Calculated properties

Formula, Symmetry, System, Theory, Remark, True (Cauchy) shear stress when sheared by 1.4% [GPa], True (Cauchy) shear stress when sheared by 3.5% [GPa], True (Cauchy) shear stress when sheared by 7% [GPa], True (Cauchy) shear stress when sheared by 8.8% [GPa], True (Cauchy) shear stress when sheared by 9.6% [GPa], True (Cauchy) shear stress when sheared by 10.5% [GPa]
NbN, Fm-3m, "in shear on (111) along [1-10], other stresses relaxed", RPBE, "in r2SCAN the structure is unstable, or nearly so, even before it's strained", 1.78, 4.72, 9.28, 11.1, 11.7, 12.1